[LAK] Al2 As1 Sb1 (space group R3m): formation energy = -0.36 eV per atom
[r2SCAN] Ga3 In2 P5 (space group R3m): formation energy = -0.43 eV per atom
[LDA] Hf4 S5 Te3 (space group Pm) (remark: doubtful: it includes the strain energy of another functional's geometry): formation energy = -1.35 eV per atom
[HSE06+D3(BJ)] Br3 Cl1 S4 Zr2 (space group P1): formation energy = -1.56 eV per atom
[rVV10] Hf2 S1 Se5 Sn1 (space group P3m1): formation energy = -1.01 eV per atom
[optB88-vdW] N1 Ti3 (space group R-3c) (remark: doubtful: it includes the strain energy of another functional's geometry): formation energy = -1.05 eV per atom
[r2SCAN+rVV10] K4 P2 Pd1 S8 (space group P-1): formation energy = -1.06 eV per atom
[MACE-MPA-0 (machine-learned potential)] H8 Pd1 Pt1 Sr2 (space group C2/m): formation energy = -0.52 eV per atom
[PBEsol] Ba1 Ga2 Sn3 (space group P6/mmm): formation energy = -0.28 eV per atom
[r2SCAN] Ag2 Bi1 Ga1 S4 (space group I-4): formation energy = -0.42 eV per atom
[revTPSS] Mg5 S1 Se2 Te2 (space group Cm) (remark: doubtful: it includes the strain energy of another functional's geometry): formation energy = -1.16 eV per atom
[MACE-MPA-0 (machine-learned potential)] Hf1 N4 V3 (space group I4/mmm): formation energy = -1.17 eV per atom